First-principles data

formula; case; method; remark; core-level C 1s binding-energy shift (relative to C bonded to 2 H and 2 C in gaseous Mg(EtCp)2) [eV]
α-cristobalite SiO₂ (101) with silanol number αOH = 4.9 nm⁻² (single silanols); "C atom (in C7H9MgO3; bonded to 2 H and 2 C) of the adsorbed product of the step O-Mg(EtCp)* + O3 → O-Mg(EtCpO3)* (earlier: Mg(EtCp)2 binds at O-H and loses EtCp as EtCpH), coverage 0.61 per nm²"; HSE06 ΔSCF on r2SCAN+rVV10 geometries; "not checked against measurements; the product may have lower forms"; -0.76